Computed values

phonons alone in r²SCAN, at 300 K run on orthorhombic Cu7Ag (space group Pmmm) finished: r2SCAN electron mean free path at room temperature, including any spin-orbit correction = 37.1 nm, phonon-limited electrical resistivity at room temperature (r2SCAN, including any spin-orbit correction) = 2.09 micro-ohm cm
phonons alone in r²SCAN, at 300 K run on orthorhombic NbZn2Ga (space group Cmcm) finished: r2SCAN electron mean free path at room temperature, including any spin-orbit correction = 13.1 nm, resistivity due to electron-phonon scattering at room temperature = 27.11 micro-ohm cm
the Boltzmann equation for a metal (on r²SCAN's electron-phonon coupling, with PBEsol's spin-orbit correction) run on orthorhombic TaMo (space group Cmmm) finished: r2SCAN electron mean free path at room temperature, including any spin-orbit correction = 13.5 nm, resistivity due to electron-phonon scattering at room temperature = 7.20 micro-ohm cm, r2SCAN resistivity of a square wire of width 8 nm at room temperature, including any spin-orbit correction = 14.0 micro-ohm cm, Drude relaxation time at room temperature (r2SCAN, with any spin-orbit correction) = 16.9 fs, resistivity along the most resistive direction divided by that along the least resistive (r²SCAN, any spin-orbit correction included) = 1.78, r2SCAN electron-phonon resistivity at room temperature in the lowest-resistivity direction, including any SOC correction = 5.71 micro-ohm cm
the Boltzmann equation for a metal (on r²SCAN's electron-phonon coupling, with PBEsol's spin-orbit correction) run on trigonal Na2ScIn3Te6 (space group P-3m1) finished: r2SCAN electron mean free path at room temperature, including any spin-orbit correction = 11.1 nm, phonon-limited electrical resistivity at room temperature (r2SCAN, including any spin-orbit correction) = 62.44 micro-ohm cm, r2SCAN resistivity of a square wire of width 8 nm at room temperature, including any spin-orbit correction = 66.4 micro-ohm cm, Drude relaxation time at room temperature (r2SCAN, with any spin-orbit correction) = 11.6 fs, maximum-to-minimum directional resistivity ratio = 67.07, phonon-limited resistivity along the most conductive direction at room temperature = 41.94 micro-ohm cm
phonons alone in r²SCAN, at 300 K run on AlB2-type TiB2 (space group P6/mmm) finished: r2SCAN electron mean free path at room temperature, including any spin-orbit correction = 37.8 nm, phonon-limited electrical resistivity at room temperature (r2SCAN, including any spin-orbit correction) = 6.69 micro-ohm cm
phonons alone in r²SCAN, at 300 K run on LiSc5Zr3N9 (space group Fmm2) finished: r2SCAN electron mean free path at room temperature, including any spin-orbit correction = 16.9 nm, resistivity due to electron-phonon scattering at room temperature = 19.86 micro-ohm cm
the Boltzmann equation for a metal (on r²SCAN's electron-phonon coupling, with PBEsol's spin-orbit correction) run on rhombohedral Hf6O (space group R-3) finished: r2SCAN electron mean free path at room temperature, including any spin-orbit correction = 7.6 nm, resistivity due to electron-phonon scattering at room temperature = 61.81 micro-ohm cm, r2SCAN resistivity of a square wire of width 8 nm at room temperature, including any spin-orbit correction = 77.2 micro-ohm cm, Drude relaxation time at room temperature (r2SCAN, with any spin-orbit correction) = 19.3 fs, resistivity along the most resistive direction divided by that along the least resistive (r²SCAN, any spin-orbit correction included) = 1.61, r2SCAN electron-phonon resistivity at room temperature in the lowest-resistivity direction, including any SOC correction = 46.27 micro-ohm cm
phonons alone in r²SCAN, at 300 K run on orthorhombic Zr3GeO (space group Cmcm) finished: r2SCAN electron mean free path at room temperature, including any spin-orbit correction = 6.9 nm, phonon-limited electrical resistivity at room temperature (r2SCAN, including any spin-orbit correction) = 41.74 micro-ohm cm
the Boltzmann equation for a metal (on r²SCAN's electron-phonon coupling, with PBEsol's spin-orbit correction) run on orthorhombic Y3BiTe2 (space group Immm) finished: r2SCAN electron mean free path at room temperature, including any spin-orbit correction = 4.9 nm, phonon-limited electrical resistivity at room temperature (r2SCAN, including any spin-orbit correction) = 36.05 micro-ohm cm, r2SCAN resistivity of a square wire of width 8 nm at room temperature, including any spin-orbit correction = 46.4 micro-ohm cm, Drude relaxation time at room temperature (r2SCAN, with any spin-orbit correction) = 6.4 fs, maximum-to-minimum directional resistivity ratio = 1.11, phonon-limited resistivity along the most conductive direction at room temperature = 34.47 micro-ohm cm
phonons alone in r²SCAN, at 300 K run on hexagonal Ti4C3S (space group P63/mmc) finished: r2SCAN electron mean free path at room temperature, including any spin-orbit correction = 13.3 nm, resistivity due to electron-phonon scattering at room temperature = 30.04 micro-ohm cm
the Boltzmann equation for a metal (on r²SCAN's electron-phonon coupling, with PBEsol's spin-orbit correction) run on Ta2N (space group P-31m) finished: r2SCAN electron mean free path at room temperature, including any spin-orbit correction = 5.4 nm, resistivity due to electron-phonon scattering at room temperature = 32.83 micro-ohm cm, r2SCAN resistivity of a square wire of width 8 nm at room temperature, including any spin-orbit correction = 29.3 micro-ohm cm, Drude relaxation time at room temperature (r2SCAN, with any spin-orbit correction) = 9.9 fs, resistivity along the most resistive direction divided by that along the least resistive (r²SCAN, any spin-orbit correction included) = 2.26, r2SCAN electron-phonon resistivity at room temperature in the lowest-resistivity direction, including any SOC correction = 20.62 micro-ohm cm [measured: Ta2N (phase not stated): resistivity 263 μΩ cm (293 K)]
the Boltzmann equation for a metal (on r²SCAN's electron-phonon coupling, with PBEsol's spin-orbit correction) run on IrO2 (space group P42/mnm) finished: r2SCAN electron mean free path at room temperature, including any spin-orbit correction = 11.8 nm, resistivity due to electron-phonon scattering at room temperature = 13.25 micro-ohm cm, r2SCAN resistivity of a square wire of width 8 nm at room temperature, including any spin-orbit correction = 24.2 micro-ohm cm, Drude relaxation time at room temperature (r2SCAN, with any spin-orbit correction) = 33.6 fs, resistivity along the most resistive direction divided by that along the least resistive (r²SCAN, any spin-orbit correction included) = 1.63, r2SCAN electron-phonon resistivity at room temperature in the lowest-resistivity direction, including any SOC correction = 11.53 micro-ohm cm [measured: resistivity 50 μΩ cm (300 K)]
phonons alone in r²SCAN, at 300 K run on hexagonal Ti2SiN (space group P63/mmc) finished: r2SCAN electron mean free path at room temperature, including any spin-orbit correction = 10.4 nm, phonon-limited electrical resistivity at room temperature (r2SCAN, including any spin-orbit correction) = 13.00 micro-ohm cm
the Boltzmann equation for a metal (on r²SCAN's electron-phonon coupling, with PBEsol's spin-orbit correction) run on hexagonal Ti5CuBi3 (space group P63/mcm) finished: r2SCAN electron mean free path at room temperature, including any spin-orbit correction = 4.2 nm, phonon-limited electrical resistivity at room temperature (r2SCAN, including any spin-orbit correction) = 61.05 micro-ohm cm, r2SCAN resistivity of a square wire of width 8 nm at room temperature, including any spin-orbit correction = 52.7 micro-ohm cm, τ_Drude(300 K) = 12.8 fs, resistivity along the most resistive direction divided by that along the least resistive (r²SCAN, any spin-orbit correction included) = 2.06, r2SCAN electron-phonon resistivity at room temperature in the lowest-resistivity direction, including any SOC correction = 40.10 micro-ohm cm
the Boltzmann equation for a metal (on r²SCAN's electron-phonon coupling, with PBEsol's spin-orbit correction) run on monoclinic TlOsOBr4 (space group C2/m) finished: r2SCAN electron mean free path at room temperature, including any spin-orbit correction = 7.7 nm, phonon-limited electrical resistivity at room temperature (r2SCAN, including any spin-orbit correction) = 89.12 micro-ohm cm, r2SCAN resistivity of a square wire of width 8 nm at room temperature, including any spin-orbit correction = 46.0 micro-ohm cm, Drude relaxation time at room temperature (r2SCAN, with any spin-orbit correction) = 19.5 fs, maximum-to-minimum directional resistivity ratio = 32.59, phonon-limited resistivity along the most conductive direction at room temperature = 38.75 micro-ohm cm
phonons alone in r²SCAN, at 300 K run on orthorhombic Sc5As4S (space group Immm) finished: r2SCAN electron mean free path at room temperature, including any spin-orbit correction = 15.4 nm, phonon-limited electrical resistivity at room temperature (r2SCAN, including any spin-orbit correction) = 17.99 micro-ohm cm